chalcopyrite AgGaS2, pressure: 4 GPa by HSE → computed band gap 2.35 eV [observed: AgGaS2 (I-42d) at ambient pressure: band gap 2.67 eV]